First-principles data

crystal; symmetry; system; theory; remark; result
hexagonal CdCu6In; #187; -; r2SCAN; doubtful; density of states within about 0.2 eV of the Fermi energy 0.339 states/eV per atom
tetragonal Ti5MoRu4; #123; [001], [110] shear strain component = +4.5%; PBEsol; -; "density of states within about 0.2 eV of the Fermi energy 0.551 states/eV per atom; energy relative to the unstrained structure 7.127 meV per atom; shear stress τ 3.593 GPa"
ZrPt8; I4/mmm; -; BEEF-vdW; -; density of states within about 0.2 eV of the Fermi energy 0.990 states/eV per atom
rhombohedral Hf5ZrSe3; #146; keeping the Hf5ZrS3 lattice; SCAN; -; density of states within about 0.2 eV of the Fermi energy 0.254 states/eV per atom
tetragonal Pd4Cd3Al; #139; -; HSE06; -; density of states within about 0.2 eV of the Fermi energy 0.335 states/eV per atom
Zr4HfSiN2; P-6m2; on the lattice of Ti4HfSiN2; r²SCAN+rVV10; -; density of states within about 0.2 eV of the Fermi energy 0.440 states/eV per atom
rhombohedral BaLiZnAl; #160; -; GAM; -; "density of states within about 0.2 eV of the Fermi energy 0.475 states/eV per atom; ⟨vF⟩ 4.591 10⁵ m/s"
Cd4Sb2S; I4/mmm; -; AM05; -; density of states within about 0.2 eV of the Fermi energy 0.409 states/eV per atom
trigonal Sn3S4Te2; #156; -; v2-sregTM; -; density of states within about 0.2 eV of the Fermi energy 0.239 states/eV per atom
BaLiSi; P63/mmc; on the lattice of BaZnSi; rMS-RPBEl; -; density of states within about 0.2 eV of the Fermi energy 0.861 states/eV per atom
cubic ZrCu4Cd; #216; -; PBEsol; -; "density of states within about 0.2 eV of the Fermi energy 0.225 states/eV per atom; polycrystalline shear modulus in the Voigt-Reuss-Hill approximation 70.11 GPa; Hill-averaged Young's modulus 181.5 GPa; C11 221.5 GPa; C12 110.2 GPa; C44 81.80 GPa"
W3Co3Al2; R32; -; LDA; -; density of states within about 0.2 eV of the Fermi energy 0.853 states/eV per atom
tetragonal Au3Ni4Si; #123; 9 GPa; PBEsol+SOC; doubtful: the average over energy may be far from the value at the Fermi level itself, and can even change the other way; density of states within about 0.2 eV of the Fermi energy 0.820 states/eV per atom
orthorhombic Yb2AgAuIn4; #38; [010] axis strained by +3%, remaining dimensions unchanged; HSE06; -; density of states within about 0.2 eV of the Fermi energy 0.255 states/eV per atom
orthorhombic nickel monogermanide; #62; [100], [001] shear strain component = +3.6%; r2SCAN; -; "density of states within about 0.2 eV of the Fermi energy 0.303 states/eV per atom; energy relative to the unstrained structure 6.287 meV per atom; shear stress τ 4.207 GPa"
hexagonal niobium monoselenide (NbSe); #194; keeping the NbS lattice; WC; -; "density of states within about 0.2 eV of the Fermi energy 0.629 states/eV per atom; ⟨vF⟩ 5.384 10⁵ m/s"
CaCoSb2; P4/nmm; at 8 GPa; LDA; -; "density of states within about 0.2 eV of the Fermi energy 0.593 states/eV per atom; DOS spin polarization near EF 9.92 %; largest single-site spin moment (m_max) 0.434 μB; orbital magnetic moment μL of the most magnetic species 0.031 μB"
monoclinic Mo3Nb7; #12; keeping the Ta3Nb7 lattice; r²SCAN+rVV10; -; density of states within about 0.2 eV of the Fermi energy 1.011 states/eV per atom
orthorhombic NbIr2Fe; #63; -; MVS; -; "density of states within about 0.2 eV of the Fermi energy 0.894 states/eV per atom; DOS spin polarization near EF -33.54 %; largest single-site spin moment (m_max) 2.709 μB"
hexagonal Hf3IrHg2Al3; #189; 12 GPa; LDA; -; density of states within about 0.2 eV of the Fermi energy 0.333 states/eV per atom
tetragonal Hf5RhIr4; #123; -; LDA; -; density of states within about 0.2 eV of the Fermi energy 0.789 states/eV per atom
hexagonal germanium(II) selenide (GeSe); #194; -; HSE06; -; density of states within about 0.2 eV of the Fermi energy 0.102 states/eV per atom
orthorhombic HfSi4C3Ge2; #44; -; LAK; -; density of states within about 0.2 eV of the Fermi energy 0.207 states/eV per atom
orthorhombic In3BN2As2; #25; -; r2SCAN; -; density of states within about 0.2 eV of the Fermi energy 0.393 states/eV per atom